Computed values

Crystal	Symmetry	Case	Method	Result
NbVC$_{2}$	P-6m2, hexagonal	-	DFT-r2SCAN	density of states within about 0.2 eV of the Fermi energy 0.566 states/eV per atom; mean Fermi velocity ⟨v$_{F}$⟩ 4.535 10⁵ m/s; Drude plasma energy ħω_p averaged over directions 5.351 eV; Drude plasma frequency for light polarized in the basal plane 4.616 eV; ω$_{p}$ ∥ c 6.579 eV; directionally averaged resistivity–mean free path product 8.476 10⁻¹⁶ Ω m²
Y$_{6}$P$_{3}$TeS$_{2}$	C2/m, monoclinic	[100]–[010] shear strain: +3.38%	DFT-r2SCAN	lowest zone-center optical phonon frequency (negative if imaginary) 98.13 cm^-1
RhNaS$_{2}$	P-3m1, trigonal	uniaxially strained by +2% along [11-20], zero transverse strain	r²SCAN+D3(BJ)-ATM	static dielectric constant 12
Al$_{2}$GaAs$_{2}$Sb	I-4m2, tetragonal	+0.75% axial strain in the [100] direction	DFT-PBEsol	ΔE vs. the undeformed cell 0.392 meV/atom; uniaxial stress σ (positive in tension) 0.700 GPa